We ran r²SCAN+rVV10 on the reaction ZnEt2 → ZnEt* + Et* (dissociative adsorption) on bare monoclinic ZrO2(-111) (1.33 nm² cell) (remark: the saddle may be that of another motion) and found that its TS bond length of the new Zn-O bond is 1.84 angstrom, its TS bond length of the new C-Zr bond is 2.34 angstrom and its saddle-point distance R(Zn···C) of the bond broken in the reaction is 3.34 angstrom.